DFT results

Compound; System; Method; Remark; Electronic dielectric constant along a; bb component of the electronic dielectric tensor; Optical permittivity ε∞ along c
Ba-alloyed SrTiO3 perovskite with 4 Ba on the Sr sublattice per 8 formula units; one quasi-random cell, (110) film at -2% biaxial strain, space group Ama2, pseudocubic axes a ≤ b; LDA; "the same calculation in PBEsol on the r2SCAN+rVV10 structure missed its lab check; for one orientation of the dopants"; 6.29; 6.29; 6.50